DFT results

| crystal | space group | case | method | result |
|---|---|---|---|---|
| tetragonal InBN₂ | P4̄m2, tetragonal | -1% biaxial strain parallel to (110) | SevenNet-0 (machine-learned potential) | energy relative to the unstrained cell 1.616 meV/atom; mean in-plane stress, positive in tension -2.525 GPa |
| L1₁-ordered CuPt | - | +2% biaxial strain parallel to (0001) | MEAM (force field) | energy relative to the unstrained cell 9.794 meV/atom; mean in-plane stress, positive in tension 5.365 GPa |
| β-cristobalite SiO₂ | I4̄2d, tetragonal | +2% strain applied along the [001] axis | Vashishta (force field) | energy relative to the unstrained cell 0.850 meV/atom; uniaxial stress, positive in tension 0.958 GPa |
| trigonal AlGaN₂ | P3m1, trigonal | +2% biaxial strain parallel to (0001) | PET-OMAD-S (machine-learned potential) | energy relative to the unstrained cell 11.42 meV/atom; mean in-plane stress, positive in tension 8.105 GPa |
| hexagonal LiO | P63/mmc | +1.5% biaxial strain in the (11-20) plane | DFT (PBEsol) | energy relative to the unstrained cell 1.388 meV/atom; mean in-plane stress, positive in tension 2.456 GPa |
| rhombohedral CdCl₂ | R3̄m, rhombohedral | +2.4% biaxial strain parallel to (0001) | PBE+D3(BJ) | energy relative to the unstrained cell 4.939 meV/atom; mean in-plane stress, positive in tension 1.478 GPa |
| L12 Ga₃Sc | - | -0.75% biaxial strain parallel to (111) | PET-OMAD-S (machine-learned potential) | energy relative to the unstrained cell 0.772 meV/atom; mean in-plane stress, positive in tension -1.000 GPa |
| AgCs₂SbCl₆ double perovskite | - | +1.2% biaxial strain parallel to (111) | CHGNet 0.3.0 (machine-learned potential) | energy relative to the unstrained cell 0.555 meV/atom; mean in-plane stress, positive in tension 0.229 GPa |